LDA+U gives Li3Ru3PdO8 (space group R-3m) (in the Li3Fe3PdO8 lattice) a total magnetic moment per atom of 0.20 μB/atom.